{"formula": "Co(0001)/w-Al0.67Sc0.33N(0001)/Co(0001) junction in short circuit", "case": "8-cation-layer film, minority cations ordered in zigzag chains, hcp-Co electrodes strained to the film lattice, monodomain model with sharp interfaces", "xc": "r2SCAN+rVV10", "remark": "not checked against measurements; an electrode reconstructed", "out-of-plane zero-field polarization of the structure at the film center, relative to the layered hexagonal phase [μC/cm2]": 107.3, "D-field in the middle of the film [μC/cm2]": 107.6, "out-of-plane strain εzz in the middle of the film (vs. bulk at the same in-plane lattice constants) [%]": 0.3}